Zn₅RhCa (space group P4/mmm, tetragonal) | SevenNet-l3i5 (machine-learned potential) | lowest optical phonon frequency at Γ (imaginary shown as negative): -34.33 cm^-1
NbSe2Cl2 (space group C2/m) | r2SCAN+D3(BJ) | lowest optical phonon frequency at Γ (imaginary shown as negative): 72.53 cm^-1
Al₃Mg₃Sb₃SO₂ (space group Cm, monoclinic) | DFT (PBEsol) (remark: doubtful: the cell's symmetry or starting geometry may have kept it from a lower structure) | lowest optical phonon frequency at Γ (imaginary shown as negative): 48.98 cm^-1
SnSc₃ (space group P6₃/mmc, hexagonal) | DFT (r2SCAN) | lowest optical phonon frequency at Γ (imaginary shown as negative): 106.8 cm^-1
Zn₃S₂Se (space group P4̄m2, tetragonal) | DFT (r2SCAN) | lowest optical phonon frequency at Γ (imaginary shown as negative): 54.89 cm^-1 | average κL at 300 K: 15.83 W/(m·K) | κ_lat ⊥ c at 300 K: 16.82 W/(m·K) | κph ∥ c at 300 K: 13.85 W/(m·K) | directionally averaged lattice thermal conductivity at 300 K without isotope scattering: 16.57 W/(m·K)
mercurous iodide (space group I4/mmm, tetragonal) | r2SCAN+D3(BJ) | lowest optical phonon frequency at Γ (imaginary shown as negative): 18.51 cm^-1
L21 InPd₂Ti | DFT (r2SCAN) | lowest optical phonon frequency at Γ (imaginary shown as negative): 88.72 cm^-1
InSnSb (space group P3m1) | SevenNet-0 (machine-learned potential) | lowest optical phonon frequency at Γ (imaginary shown as negative): 62.34 cm^-1
CsLiCu2Br4 (space group I222), +0.5% uniaxial strain along [100] | DFT (PBEsol) | lowest optical phonon frequency at Γ (imaginary shown as negative): 15.32 cm^-1 | average electronic part of the relative permittivity: 3.347 | mean long-wavelength refractive index: 1.829
GaZnPO (space group Pca2₁, orthorhombic) | SevenNet-l3i5 (machine-learned potential) | lowest optical phonon frequency at Γ (imaginary shown as negative): 73.45 cm^-1
TlLi₂AsBr₆ (space group R3̄, rhombohedral) | DFT (r2SCAN) | lowest optical phonon frequency at Γ (imaginary shown as negative): 30.61 cm^-1 | average electronic part of the relative permittivity: 4.128 | mean long-wavelength refractive index: 2.032
CaRbSbI₆ (space group P312, trigonal) | MACE-MPA-0 (machine-learned potential) | lowest optical phonon frequency at Γ (imaginary shown as negative): 19.79 cm^-1